Within RPBE, molybdenum (Mo) [Im-3m, No. 229] (fully relaxed (112)[11-1] shear deformation) is found to have a true (Cauchy) shear stress when sheared by 21% of 16.6 GPa and a true (Cauchy) shear stress when sheared by 24.5% of 17.9 GPa.
Within r2SCAN on r2SCAN+rVV10 geometries, a Wulff-shaped particle of non-polar orthorhombic (Pbcn) HfO2 (with water at a chemical potential of -1.0 eV from a free molecule's energy at 0 K, from bulk and surface energies alone) (remark: the same calculation in r2SCAN+rVV10 missed its lab check; rough under about 2 nm) is found to have an equivalent sphere diameter below which it is more stable than the monoclinic (P21/c) phase (at that phase's density) of 0.57 nm.
Within ωB97M-V without VV10//ωB97X-D3(BJ), gaseous AlH2(OH) (name: dihydrido(hydroxo)aluminium) is found to have a dipole moment of 1.21 D.
Within DFT-r2SCAN, an In atom (neighbours O at 2.06, 2.11, 2.12, 2.14 and 2.18 Å; nearest metal Zn at 3.00 Å; 4.64 Å from the defect) at an O vacancy (charge +1; the missing O was bonded to 3 In and 1 Zn; nearest metals In at 2.0 Å, Zn at 2.1 Å, In at 2.2 Å, In at 2.6 Å and Zn at 3.6 Å) in In-Ga-Zn oxide (amorphous, 2:1:2 metal atomic ratio) (remark: a learned potential made the glass; this form is never the stable one in HSE06) is found to have a s-projected atomic spin population (PAW sphere) of 0.003 electrons, a p component of the local spin magnetization in the PAW sphere of 0.003 electrons and a d spin density integrated over the atom's PAW sphere of 0.001 electrons.
The reaction Et2S → C4H9S* + H* (by C-H scission; Et2S = diethyl sulfide) on clean Ru(0001) (1.01 nm² periodic slab, gas held at 10 Pa) was studied in transition-state theory on optB88-vdW//r2SCAN+rVV10 (remark: r2SCAN+rVV10 missed its lab check on sticking probabilities), where its Arrhenius Ea of the reaction from the adsorbed state at 250 °C equals 0.51 eV, its common logarithm of the forward reaction rate coefficient (per second, from the adsorbed state) at 250 °C equals 8.0, its log10 of the backward rate constant (s⁻¹) at 250 °C equals 5.3 and its base-10 logarithm of the reactive sticking coefficient, 250 °C equals 0.0.
Cl at the coincidence interface of Ru(0001) with Al-terminated α-Al2O3(0001) (one solute atom per 0.76 nm², matched at 3:1 surface cells, rotated by 30°, Al2O3 strained by -1.6% and -1.6%) was studied in DFT-r2SCAN (remark: not checked against measurements; an idealized interface, with no sites tried inside the Al2O3; the cell's two interfaces act on each other across the thin layer; a lower structure may exist), where its E_seg,FS (solute, bulk Ru substitutional site to Al2O3 fracture surface, negative if bound) equals -4.41 eV.
Within r2SCAN with semicore states, a Zn atom (bonded to 4 O at 1.89 to 2.24 Å) in amorphous ternary oxide containing gallium and zinc in a mole ratio of 1 to 2 (melt-quench model no. 2, without defects) (remark: such values missed their lab check; a learned potential made the glass) is found to have a ⁶⁷Zn NQCC (C_Q) of 34.6 MHz.
Within r2SCAN-D4//ωB97X-D3(BJ), the homogeneous gas-phase silylation step SiH3N(CH3)2 + SiHCl3 → SiH3SiCl3 + HN(CH3)2 (remark: not checked against measurements; DFT didn't confirm the whole path) is found to have a 298 K enthalpy of the transition structure for elementary step 1 of 2 on the singlet PES relative to infinitely separated reactants of 121.4 kJ/mol.
An Al atom (in C4H10AlO; bonded to O and C, and to Cl of the surface) of reacted AlMe2(OiPr) (split into C4H10AlClO (with Cl from the slab, with no bond to the surface) and CH3 (on Si)) on Si(100)-(2×1) with the dangling bond of every dimer atom saturated by one Cl (coverage = 0.85/nm2) was studied in r2SCAN ΔSCF on r2SCAN+rVV10 geometries (remark: its lab check passed, but had no case like this; its calibration, in a metal, may not carry over; other products may be lower), where its EB(Al 2p3/2) (adsorbate-free surface E_vac = 0, calibrated to one experimental line) equals 79.58 eV.
Within r2SCAN+rVV10 on r2SCAN geometries, the recoil ejection of Si(OH)2 from the surface of α-quartz SiO2(0001) with 9.7 geminal silanols per nm² (kick along the outward normal to the group Si(OH)2 as a whole, which has 2 Si-O bonds to the surface and whose Si lies 1.00 Å below the highest atom, 1.44 nm² cell at 0 K) (remark: not checked against measurements) is found to have an unrelaxed binding energy of Si(OH)2 (cost of removal as a neutral unit, all atoms fixed) of 12.28 eV.
Within LAK on r2SCAN geometries, an In atom (bonded to 5 O and 1 H; to 5 O without the defect; 2.34 Å from the defect) at interstitial H (charge -1; as H on metal; nearest metals Ga at 1.7 Å, In at 2.3 Å, Ga at 2.5 Å, Ga at 2.6 Å and Zn at 3.1 Å) in amorphous InGaZnO4 (cooled at 270 K/ps) (remark: such values missed their lab check, which had only other elements; a learned potential made the glass; usually not the lowest form at this charge) is found to have an indium-115 quadrupolar coupling C_Q of -114 MHz.
Within HSE06-D3(BJ)//r2SCAN+rVV10, the reaction O-AlMe2* + O3 → O-AlMe(CH2-OOOH)* (oxidant's insertion; following O-H* + AlMe3 → O-AlMe2* + CH4; the grafted Al is bonded to one O and one OH of the surface) on hydroxylated α-Al2O3(0001), with 15.3 bridging OH per nm² (1.37 nm² cell) (remark: not checked against measurements; other bonds change too) is found to have a reaction energy from separated reactants to product of -2.37 eV.
SrTiO3 (perovskite, 4 f.u.) with 1 Al-for-Ti and 1 Ta-for-Ti substitutions (most stable configuration found, fully relaxed, P4/m symmetry, pseudocubic a ≤ b ≤ c) was studied in PBEsol on r2SCAN+rVV10 geometries (remark: not checked against measurements), where its average Born effective charge of Al along the a axis equals 4.02 e, its avg. Al Born effective charge (BEC, bb component) equals 4.02 e, its ⟨Z*cc⟩ of Al equals 3.88 e, its average Born effective charge of Ti along the a axis equals 6.15 e, its avg. Ti Born effective charge (BEC, bb component) equals 6.15 e and its ⟨Z*cc⟩ of Ti equals 7.25 e.
Within PBE0-D3(BJ) on r2SCAN+rVV10 geometries, one NH3 molecule in hydrogenated amorphous silicon carbonitride (SiCN:H) with 39% H (modelled as Si36N22C28H54) (at one cell's bottleneck, in a ring of 12 Si, 5 C and 7 N atoms, centred 1.38 Å from the nearest atom of the undisturbed glass, closest contact H to H 1.83 Å) (remark: not checked against measurements; the glass is a bond-switching model; a lower path may be missing) is found to have an ETS − E_gas for permeation (TS: highest point of the easiest path through the glass, gas: free-gas reference state) of 1.11 eV and a migration barrier from the lowest-energy site to the highest saddle point on the most favorable path through the glass of 1.72 eV.
Within r2SCAN+rVV10, wz-Al0.67Sc0.33N with a cation-site Y concentration of 16.7% ((0001) film, εxx = εyy = +3%, single SQS cell (Al24Sc16Y8N48)) is found to have an effective coordination number around N of 3.7 and a mean N bond length of 2.028 Å.
Within harmonic transition-state theory on optB88-vdW//rev-vdW-DF2, the reaction SiHCH3* → SiCH3* + H* on Si-terminated TiSi(210) (axes b < c < a) (remark: the same calculation in rev-vdW-DF2 missed its lab check on barriers) is found to have a log10 k_fwd (s⁻¹) at 200 °C of 7.6, a log10 k_fwd (s⁻¹) at 300 °C of 8.7, a log10 k_fwd (s⁻¹) at 400 °C of 9.4 and a common logarithm of the rate constant of the back reaction in s⁻¹ per site, at 300 °C and unit coverages of 12.3.
Within r2SCAN+rVV10, a slab model of the orthorhombic Pca21 ZrO2 (111) surface (free-standing, 8 cation layers) (polar axis along c, 4 H2O adsorbed on each surface per 46 Å² cell) (remark: not checked against measurements) is found to have an interlayer relaxation between cation layers 7 and 8 relative to the bulk (numbered from the positive polar surface) of 0.1 %.
a parallel bilayer of WSi2N4 on MoSi2N4 with its upper layer shifted 5/6 of the cell's long diagonal from AbBcBbA AbBcBbA stacking (sites lettered from the bottom, anions in capitals, strained to a common lattice, AbBcBbA BcCaCcB is at 1/3) was studied in r2SCAN+rVV10 (remark: not checked against measurements), where its energy relative to AbBcBbA BcCaCcB stacking equals 37.91 meV per unit cell, its spacing of the atomic planes bounding the van der Waals gap equals 3.253 Å and its electrostatic potential difference (vacuum above minus vacuum below) equals -24.6 mV.
Within RPBE-D3//r2SCAN+rVV10, SF6 adsorbed on a β-Si3N4(0001) surface terminated with 6.0 OH nm⁻² and 6.0 NH nm⁻² (non-dissociative adsorption, θ = 0.67 nm⁻²) (remark: not checked against measurements; the surface is metastable, as it has a lower form) is found to have an electronic adsorption energy ΔE_ads, exothermic negative of -0.19 eV.
Within harmonic transition-state theory on RPBE//rev-vdW-DF2, the reaction Ti(C6H6)2* → Ti(cyclo[CCHCHCHCHCH])(C6H6)* + H* on Si-terminated C54-TiSi2(111) precovered with 15.4 Si per nm² (in-plane cell area 1.82 nm²) (remark: the surface itself rearranges; the barrier may be too high, as the path starts above the reactants' lowest state; the layer is metastable; the barrier may be too low, as DFT didn't follow the whole path) is found to have a log10 k_fwd (s⁻¹) at 200 °C of 0.9, a log10 k_fwd (s⁻¹) at 300 °C of 2.9 and a log10 k_fwd (s⁻¹) at 400 °C of 4.4.
δ-Ni2Al3 [P-3m1] (r2SCAN structure) was studied in HSE06 + Boltzmann transport with a constant mean free path (remark: not checked against measurements), where its transverse orbital magnetoresistance Δρ/ρ at Bλ = 100 T nm (averaged over three axes) equals 0.78 %, its transverse orbital magnetoresistance Δρ/ρ at Bλ = 1000 T nm (averaged over three axes) equals 23 %, its longitudinal orbital MR ratio [ρ(B) − ρ(0)]/ρ(0) at Bℓ = 100 T nm, three-axis mean equals 0.36 % and its longitudinal orbital MR ratio [ρ(B) − ρ(0)]/ρ(0) at Bℓ = 1000 T nm, three-axis mean equals 6.9 %.
Within B3LYP-D4/C-PCM with no outer waters, the aqueous C2H4NO2⁻ ion (singlet; ligand, in any protonation state: glycinate) is found to have a harmonic wavenumber of the highest-frequency mode of 3570 cm⁻¹.
Within PBE0-D3(BJ)//ωB97X-D3(BJ), the gas-phase dissociation Ru(allyl)2(CO)2 → Ru(allyl)2(CO) + CO (remark: not checked against measurements) is found to have a bond dissociation energy at 0 K of 1.68 eV.
An O atom (neighbours Zn at 2.04 Å (which has 4 O), In at 2.16 Å (5 O), In at 2.25 Å (5 O), In at 2.27 Å (6 O); 2.88 Å from the defect) at an O vacancy (charge 0; the missing O was bonded to 2 In and 2 Ga; nearest metals Ga at 1.5 Å, Ga at 1.9 Å, In at 2.4 Å, In at 2.5 Å and Zn at 3.5 Å) in In-Ga-Zn oxide (amorphous, 4:2:3 metal atomic ratio) was studied in DFT-r2SCAN (remark: not checked against measurements; a learned potential made the glass; it may ionize in a larger cell; with the core hole its sign may differ), where its O 1s binding energy shift without final-state effects, relative to the O average in the defect-free film equals 0.18 eV and its initial-state chemical shift of the O 1s XPS binding energy from the same atom's defect-free value equals 0.26 eV.
interstitial H in a non-crystalline In-Ga-Zn mixed oxide (In:Ga:Zn = 1:3:6 by moles of metal) (averaged across sites, EF at the CBM, relative to half the H2 energy) was studied in DFT-r2SCAN (remark: a learned potential made the glass; not checked against measurements; some of its traps are shallow in r2SCAN, and may ionise in a larger cell), where its energy of formation for charge state -1 equals 0.61 eV.
the reaction Al(C2H5)2(EtCp)* → Al(C2H5)2* + (EtCp)* on Al-terminated RuAl(100) was studied in optB88-vdW//rev-vdW-DF2 (remark: the same calculation in rev-vdW-DF2 missed its lab check; no saddle, and the path may rise further; the top lies below the separated reactants or products), where its maximum energy along the proposed reaction path, relative to the adsorbed reactant equals 0.07 eV and its peak energy of the proposed reaction pathway with respect to the gaseous reactant equals -1.78 eV.
N bound to the Au vacancy in purple plague (AuAl2) [Fm-3m, No. 225] (N adjacent to 4 Al) was studied in r2SCAN+rVV10 on rescaled r2SCAN geometries (remark: not checked against measurements), where its vacancy trapping energy of interstitial nitrogen neglecting zero-point energy (positive when trapping is favorable) equals 2.47 eV and its Eb(N–vacancy) for interstitial N (positive = bound, incl. r²SCAN ZPE) equals 2.47 eV.
Within RPBE, the (31-43) twin boundary in hcp Zr (remark: not checked against measurements; the work of separation may be too high; may not be converged; may depend on the cell's size; the boundary is a wide layer) is found to have a work of separation into two free surfaces of 2.58 J m⁻².
Within harmonic transition-state theory on RPBE//rev-vdW-DF2, the reaction AlCl2F* → AlClF* + Cl* on Al-terminated γ-TiAl(110) is found to have a log10 k_fwd (s⁻¹) at 200 °C of 9.5, a log10 k_fwd (s⁻¹) at 300 °C of 10.1, a log10 k_fwd (s⁻¹) at 400 °C of 10.5, a common logarithm of the rate constant of the back reaction in s⁻¹ per site, at 300 °C and unit coverages of 11.4 and a log10 of the probability of reaction per surface impingement from the gas at 300 °C of 0.0.
a single layer of Ga2Se3 adopting an α-In2Se3-type lattice (+2% in-plane biaxial strain, relaxed starting from a polar phase, metal coordination number 4 in the lower sublayer and 6 in the upper) was studied in DFT-PBEsol (remark: not checked against measurements), where its lattice constant a equals 3.846 Å, its thickness between the outermost atomic planes equals 6.23 Å, its height of the middle anion above the metals' mean equals 0.388 Å, its OOP 2D polarization (positive when pointing up) equals -9.990 pC/m, its electrostatic potential difference (top vacuum minus bottom vacuum) equals -1.128 V and its mean in-plane 2D stress (positive if tensile) equals 2.28 N/m.
Within DFT-PBEsol, a 6-atom Ru cluster on bare Ta-terminated θ-TaN(0001) (lowest-lying isomer found, unreacted with the support) (remark: the same calculation in r2SCAN+rVV10 missed its lab check) is found to have a −E_form per atom of the adsorbed cluster, relative to isolated adatoms (positive = stable) of -0.15 eV, an excess energy per atom relative to the bulk metal of 0.00 eV, a binding energy per atom relative to free atoms (positive = bound) of 7.77 eV and an E_3 + E_3 − EN (adsorbed clusters, N the total number of atoms) of 0.15 eV.
a single Rh adatom on the Rh_0.75Mo_0.25 surface alloy on Rh(111) (alloyed in the top layer only) was studied in transition-state theory on r2SCAN+rVV10 with PBEsol's prefactor (remark: not checked against measurements; the program warned about an electronic state; the slab's magnetism may be an artefact; the added element's arrangement is assumed), where its hopping rate per path in the easiest direction at 25 °C equals 0.016 s⁻¹, its hopping rate per path in the easiest direction at 100 °C equals 11 s⁻¹, its hopping rate per path in the easiest direction at 250 °C equals 20000 s⁻¹ and its hopping rate per path in the easiest direction at 400 °C equals 1.3e+06 s⁻¹.